First-principles data

Formula & System & Method & Remark & IR band intensity per simulation cell (electric field along the surface normal) [km/mol] \\
\hline
α-cristobalite SiO2(101) with 4.9 single silanols per nm² & band of the rock of CH3 bonded to O (4 modes per cell) at the reacting site after the step O-Hf(OMe)3* + H2S → O-Hf(OMe)2(SH)* + MeOH (earlier: Hf(OMe)4 monomer binds at O-H and loses OMe as MeOH), 1.6 nm² cell & rev-vdW-DF2 & not checked against measurements; the product may have lower forms & 3.4 \\